Simulation summary

Calculations on a (10-10)-oriented Cd3SSeTe surface (space group P63mc) (11.3 Å slab) with DFT-PBEsol yield a VBM depth below vacuum of 5.23 eV.

Calculations on a (100)-oriented SnRuSe surface (space group P21/c) (11.8 Å slab) with hybrid DFT (HSE06) yield a VBM depth below vacuum of 3.95 eV.

Calculations on a (101)-oriented Al2SrTe4 surface (space group P4/nbm) (7.7 Å slab) with BLYP yield a VBM depth below vacuum of 5.07 eV.

Calculations on a (11-20)-oriented ZnCaSbH surface (space group R3m) (8.6 Å slab) with BLYP+D3(BJ) yield a VBM depth below vacuum of 3.81 eV.

Calculations on a 2D form of Sn3GeS4Se4 with hybrid DFT (HSE06) yield a VBM depth below vacuum of 6.50 eV.

Calculations on the (110) surface of HgF2 (space group Fm-3m) (3.9 Å film) with r2SCAN+SOC yield a VBM depth below vacuum of 7.75 eV.

With TASK, we obtain for a (010)-oriented aluminium niobate surface (space group P21212) (4.9 Å slab) a VBM depth below vacuum of 6.70 eV.

Calculations on a (010)-oriented lithium aluminum selenide surface (space group Pna21) (16.5 Å slab) with DFT (LDA) yield a VBM depth below vacuum of 6.38 eV.